Computed values

| compound | space group | system | method | remark | result |
|---|---|---|---|---|---|
| sapphire (alumina) | - | Cl_O–Hf_Al center, lowest-energy structure taken separately for each charge | HSE06 | the supercell may bias an open shell's anisotropy; not checked against measurements | lowest principal value of the elastic dipole (positive if it expands the crystal) (charge +1, Fermi level at the valence band top) 27.6 eV; middle principal value of the elastic dipole (positive if it expands the crystal) (charge +1, Fermi level at the valence band top) 36.2 eV; highest principal value of the elastic dipole (positive if it expands the crystal) (charge +1, Fermi level at the valence band top) 42.4 eV |
| α-quartz SiO2 | P3221 | Zr on Si's site next to a vacancy of O, in its lowest form at each charge | DD-r2SCAN | not checked against measurements | lowest principal value of the elastic dipole (positive if it expands the crystal) (charge 0) -2.4 eV; middle principal value of the elastic dipole (positive if it expands the crystal) (charge 0) 5.2 eV; highest principal value of the elastic dipole (positive if it expands the crystal) (charge 0) 8.2 eV |
| zinc-blende GaAs | F-43m | interstitial Ni, in its lowest form at each charge | HSE06 | - | lowest principal value of the elastic dipole (positive if it expands the crystal) (charge 0) 2.2 eV; middle principal value of the elastic dipole (positive if it expands the crystal) (charge 0) 2.2 eV; highest principal value of the elastic dipole (positive if it expands the crystal) (charge 0) 4.6 eV |
| diamond cubic silicon | - | In_Si–Cr_i center, lowest-energy structure taken separately for each charge | HSE06 | - | lowest principal value of the elastic dipole (positive if it expands the crystal) (charge 0) 10.6 eV; middle principal value of the elastic dipole (positive if it expands the crystal) (charge 0) 10.6 eV; highest principal value of the elastic dipole (positive if it expands the crystal) (charge 0) 13.6 eV |
| wurtzite AlN | P63mc | Be on Al's site next to a vacancy of Al, in its lowest form at each charge | HSE06 | the spin is unsure; not checked against measurements | lowest principal value of the elastic dipole (positive if it expands the crystal) (charge -1, Fermi level at the valence band top) -6.5 eV; middle principal value of the elastic dipole (positive if it expands the crystal) (charge -1, Fermi level at the valence band top) 2.5 eV; highest principal value of the elastic dipole (positive if it expands the crystal) (charge -1, Fermi level at the valence band top) 5.5 eV |
| ferroelectric orthorhombic hafnium oxide | - | N_O–Y_Hf center, lowest-energy structure taken separately for each charge | DD-r2SCAN | not checked against measurements | lowest principal value of the elastic dipole (positive if it expands the crystal) (charge +2, Fermi level at the valence band top) 10.4 eV; middle principal value of the elastic dipole (positive if it expands the crystal) (charge +2, Fermi level at the valence band top) 19.8 eV; highest principal value of the elastic dipole (positive if it expands the crystal) (charge +2, Fermi level at the valence band top) 21.7 eV |
| 4H-silicon carbide | - | C_Si–C_Si center, lowest-energy structure taken separately for each charge | HSE06 | not checked against measurements | lowest principal value of the elastic dipole (positive if it expands the crystal) (charge +1, Fermi level at the valence band top) -31.3 eV; middle principal value of the elastic dipole (positive if it expands the crystal) (charge +1, Fermi level at the valence band top) -26.1 eV; highest principal value of the elastic dipole (positive if it expands the crystal) (charge +1, Fermi level at the valence band top) -10.8 eV |
| α-quartz germanium dioxide | P3121, trigonal | F_O–Y_Ge center, lowest-energy structure taken separately for each charge | DD-r2SCAN | the supercell may bias an open shell's anisotropy; not checked against measurements | lowest principal value of the elastic dipole (positive if it expands the crystal) (charge +1, Fermi level at the valence band top) -2.9 eV; middle principal value of the elastic dipole (positive if it expands the crystal) (charge +1, Fermi level at the valence band top) 2.9 eV; highest principal value of the elastic dipole (positive if it expands the crystal) (charge +1, Fermi level at the valence band top) 7.8 eV |
| monoclinic zirconia | - | Nb_Zr–Sc_Zr center, lowest-energy structure taken separately for each charge | r2SCAN | not checked against measurements | lowest principal value of the elastic dipole (positive if it expands the crystal) (charge 0) -8.1 eV; middle principal value of the elastic dipole (positive if it expands the crystal) (charge 0) -5.6 eV; highest principal value of the elastic dipole (positive if it expands the crystal) (charge 0) -4.1 eV |